Simulation summary

At the RPBE level, the (100) surface of Nb2MoO3 (P4/mmm) shows a RPBE adsorption energy of N of -1.54 eV. According to r2SCAN+rVV10, the (111) surface of OsIn2Ga (P42/mnm) has a WF of 4.30 eV. According to r2SCAN, IrCa₁₆ (Im-3m) has a volume per atom of 41.1 Å³ per atom. According to r2SCAN+rVV10, RhLa₄Te₃ (I4₁32) has an enthalpy of formation of -1.54 eV/atom. According to r2SCAN, the (001) Pt₃IrW₂V₂ surface (I-4m2) has a WF of 4.48 eV. At the revTPSS level, interstitial H in Ir3ZnGa2 (P-3m1) (remark: in a cell of 18 atoms) shows a H binding energy (one added atom) of -1.28 eV and a V(host + one H atom) − V(host) of 4.3 Å3. Experiment gives Fe3Al (D03, Fm-3m) a Young's modulus of 141 GPa (298 K). According to r2SCAN, triiron aluminide (P4/mmm) has a modulus of rigidity (G) of 46 GPa and a Young's modulus of 126 GPa. According to r2SCAN, Zr₂₁Sc₁₅B₄C₃₆ (P4/mmm) has an enthalpy of formation of -0.78 eV/atom. At the r2SCAN level, the (110) GaKTe₂ surface (I4/mcm) (remark: may be polar) shows a surface energy of 0.69 J m⁻². At the r2SCAN level, the (10-11) palmierite-type strontium orthovanadate surface shows an ionization energy of 4.96 eV. At the PBEsol level, GaNi₃Si₅ (Imm2) shows an enthalpy of formation of -0.46 eV/atom. At the r2SCAN level, Li4TaNb3O12 (R3) shows an enthalpy of formation of -2.83 eV/atom. At the r2SCAN level, the (100) surface of ScNi3Cu2 (P213) shows a surface energy of 2.06 J m⁻². According to HSE06, as a correction to r2SCAN, the (51-1) Ca₂MgMn₂C₅N₁₀ surface (C2/m) (against: CdTe) has an ionisation potential at the HSE06 level of 5.07 eV and an electron affinity (EA) from the HSE06 hybrid functional of 0.94 eV. At the r2SCAN level, the (121) AuNa₃O₂ surface (Ibam) shows a surface energy of 0.60 J m⁻². According to r2SCAN, Pm31AsN30 (R-3) (remark: 4f moments left out) has a net spin moment of 0.00 μB/atom.